DFT results

Fm-3m NaCl(110) on P4/nmm BaHI(001)
functional: r2SCAN+rVV10
W<sub>sep</sub>: 0.184 J/m^2
shortest nearest-neighbour distance across the interface: 3.08 Å
potential step due to the interface dipole: -0.736 eV

Pmmn Cu3Al(100) on P-4m2 AlGaAs2(100) [zincblende (110)]
functional: r2SCAN+rVV10
remark: this method failed a lab check: work of separation
W<sub>sep</sub>: 1.52 J/m^2

LiH(100) grown on Bi<sub>2</sub>TeO<sub>5</sub>(100)
functional: r2SCAN+rVV10
W<sub>sep</sub>: 0.423 J/m^2
shortest nearest-neighbour distance across the interface: 2.05 Å
potential step due to the interface dipole: 0.461 eV

BaHCl(001) grown on LaOF(001)
functional: r2SCAN+rVV10
W<sub>sep</sub>: 0.889 J/m^2
shortest nearest-neighbour distance across the interface: 2.55 Å
potential step due to the interface dipole: -0.744 eV